Simulation summary

O dangling bond backed by a single Hf near the interface of amorphous HfO2 deposited on monolayer MoS2, 1.4 Å into the amorphous HfO2 from interface 1, total charge 0, reaction: O-H + H′2 → O-H′ + HH′ by r2SCAN+rVV10 (remark: one path at one site in one model; not checked against measurements) -> ΔEIS relative to a lone neutral passivated DB and H2 gas 0.27 eV, product-state energy referenced to the isolated neutral passivated defect and gaseous H2 0.27 eV
a Si dangling bond (backed by three Si) near the interface of HfO2 on Si(001), 0.7 Å into the Si from interface 2, the lower (001) face of Si against HfO2, total charge 0, reaction: Si-H + H′2 → Si-H′ + HH′ by DFT-r2SCAN (remark: one path at one site in one model; the same calculation in HSE06 missed its lab check) -> ΔEIS relative to a lone neutral passivated DB and H2 gas 0.05 eV, relative energy of the transition structure (zero: neutral passivated defect alone + gaseous H2) 1.85 eV, product-state energy referenced to the isolated neutral passivated defect and gaseous H2 0.40 eV
SiO2 on Si0.75Ge0.25(110) coherently strained to Si, Si dangling bond (backed by three Si, a centre of the Pb family) near the interface, 0.9 Å into the Si0.75Ge0.25 from interface 1, total charge 0, reaction: Si-H + H′2 → Si-H′ + HH′ by DFT-r2SCAN (remark: one path at one site in one model; the same calculation in HSE06 missed its lab check) -> ΔEIS relative to a lone neutral passivated DB and H2 gas 0.02 eV, relative energy of the transition structure (zero: neutral passivated defect alone + gaseous H2) 2.63 eV, product-state energy referenced to the isolated neutral passivated defect and gaseous H2 0.04 eV
•Ge≡Ge3 defect near the HfO2/Ge(001) interface, 0.7 Å into the Ge from interface 2, the lower (001) face of Ge against HfO2, total charge 0, reaction: Ge-H + H′2 → Ge-H′ + HH′ by DFT-HSE06 (remark: one path at one site in one model; an end point may not be fully relaxed; the path dips below its start; not checked against measurements) -> ΔEIS relative to a lone neutral passivated DB and H2 gas 0.11 eV